Simulation summary

Calculations on niobium atom replacing zirconium in a free-standing 1T-ZrSe2 monolayer with HSE06 hybrid DFT (remark: not checked against measurements) yield a formation energy when neutral (from bcc Nb and hcp Zr) of 2.26 eV.
With r2SCAN+rVV10, we obtain for the reaction SiMe3(NMe2) → C5H14NSi* + H* (by C-H scission; SiMe3(NMe2) = (dimethylamino)trimethylsilane) on bare (100) face of TiC (1.21 nm² cell) (remark: not checked against measurements) a ΔEr for forming the adsorbed products from the non-interacting reactants of -0.18 eV.
With r2SCAN on r2SCAN+rVV10 geometries, we obtain for a surface Si atom (bonded to 4 O, and to P of the adsorbate; 1.5 Å below the adsorbate-free surface's top heavy atom) beside intact adsorbed PH3 on dehydrated amorphous SiO2 with strained, exposed Si sites and 1.4 free OH/nm² (coverage 0.69 per nm²) (remark: one small patch, and a learned potential made the glass; the surface is metastable, as it has a lower form) an atoms-in-molecules (AIM) charge on Si in the ground state of 3.15 e and a Bader charge of Si with the core hole (hole charge included) of 2.98 e.
Calculations on a Zn atom (with a share of the trapped electrons; neighbours O at 1.95, 1.99 and 2.11 Å; nearest metal Zn at 2.52 Å; 2.46 Å from the defect) at an O vacancy holding one H (charge -1; as H on metal; the missing O was bonded to 1 Ga and 3 Zn; nearest metals Zn at 2.0 Å, Ga at 2.2 Å, Zn at 2.5 Å, Zn at 2.5 Å and Zn at 2.7 Å) in InGaZnO4 in a low-density amorphous state at 5.53 g/cm³ with LAK ΔSCF on r2SCAN geometries (remark: not checked against measurements; a learned potential made the glass; it may ionize in a larger cell; metals trap two of the electrons, and in HSE06 such forms are almost never as stable as charge +1; without the cell's charged background, about 0.2 eV higher per unit of positive charge) yield a zinc 2p core-level binding energy minus its mean value in the film without defects of -0.72 eV.
With rev-vdW-DF2, we obtain for solid Mo(C4H6)(C5H5)(allyl) (C4H6 has SMILES C=CC=C) (molecular crystal, space group P21/c, 4 formula units per primitive cell) (remark: this method missed its lab check on differences between like compounds; this functional's sublimation energies depend on the pseudopotentials) a sublimation energy excluding zero-point and thermal contributions of 100.6 kJ/mol, an approximate solid-to-gas enthalpy change at 298 K (static energy change − 2RT) of 95.7 kJ/mol, an energy required to separate the crystal into isolated molecules frozen at their crystal geometry of 103.7 kJ/mol and a conformational energy change from the in-crystal to the relaxed gas-phase geometry of -3.0 kJ/mol.
Calculations on an O atom (bonded to 2 In, 1 Ga and 1 Zn; 3.30 Å from the defect) at interstitial H (charge -1; as a hydroxyl; nearest metals Ga at 2.3 Å, In at 2.4 Å, In at 2.6 Å, Zn at 2.7 Å and In at 2.9 Å) in non-crystalline In–Ga–Zn oxide with [In]:[Ga]:[Zn] = 2:1:2 with r2SCAN meta-GGA (remark: such values missed their lab check; a learned potential made the glass; metals trap two of the electrons, and in HSE06 such forms are almost never as stable as charge +1) yield a C_Q(¹⁷O) of -2.04 MHz and a quadrupolar asymmetry parameter ηQ of 0.55.
Calculations on hcp Ru ((11-20) top surface, current along [0001], single crystal with fully diffuse surfaces) with r2SCAN + a Boltzmann size-effect model yield a thin-film resistivity at 295 K and 5 nm thickness of 8.09 μΩ·cm, a thin-film resistivity at 295 K and 10 nm thickness of 6.89 μΩ·cm and a thin-film resistivity at 295 K and 20 nm thickness of 6.21 μΩ·cm.
Calculations on gaseous GeMe3Cl (name: chlorotrimethylgermane) with r2SCAN-D4//ωB97X-D3(BJ) (remark: not checked against measurements; the ion is at best metastable) yield a vertical detachment energy (VDE) of the anion as a loosely bound fragment complex of 3.21 eV.